We ran r²SCAN on Ra5Ge3 (space group I4/mcm) and found that its RMS Fermi velocity v_F,rms is 3.92 10⁵ m/s.